[DFT (PBEsol)] Mn5Tl2Al in I4/mmm (remark: not the ground state): ΔH_f = 0.36 eV per atom
[DFT (r2SCAN)] F6LuV in Fm-3m: ΔH_f = -3.77 eV per atom
[DFT (LDA)] Re3S5Te3Zr in P3m1 (remark: doubtful: it includes the strain energy of another functional's geometry): ΔH_f = -0.48 eV per atom
[DFT (PBEsol)] CoCu5Ni6 in Immm: ΔH_f = 0.05 eV per atom